First-principles data

the gas-phase dissociation MoOF3 → MoOF2 + F by PBE0-D3(BJ)//ωB97X-D3(BJ) (remark: not checked against measurements) => bond dissociation energy D_0 4.56 eV
amorphous Ta$_{2}$O$_{5}$ film surface with an areal OH density of 4.7/nm², reaction O-H* + MoOCl4 → O-MoOCl3* + HCl, cell footprint 1.27 nm² by rev-vdW-DF2//r2SCAN+rVV10 (remark: r2SCAN+rVV10 missed its lab check on barriers; a lower path may exist; a proton moves first, over the path's highest saddle; one patch of a glass that a learned potential made; the slab has a lower form) => transition-state energy of a proton's move on adsorption (relative to the separated reactants) -1.07 eV
RuO(C$_{6}$H$_{6}$)(ads) → Ru(C$_{6}$H$_{6}$)(ads) + O(ads) on the Ru(0001) surface by harmonic transition-state theory on optB88-vdW//rev-vdW-DF2 (remark: the same calculation in rev-vdW-DF2 missed its lab check on barriers) => log10(k$_{f}$/s⁻¹) at 200 °C 11.4, log10(k$_{f}$/s⁻¹) at 300 °C 11.8, log10(k$_{f}$/s⁻¹) at 400 °C 12.0, log10 of the reverse rate coefficient in s⁻¹ per surface site at 300 °C, for unit coverages of the reacting species 5.5
interstitial Rh in amorphous Ir$_{45}$Ta$_{55}$, largest-void insertion with ionic relaxation, mean of the per-site values by RPBE on r2SCAN geometries (remark: the same calculation in r2SCAN missed its lab check; a learned potential made the glass; single hops understate the barrier to diffusion) => migration barrier of the lowest-energy single hop, relative to its starting site 1.37 eV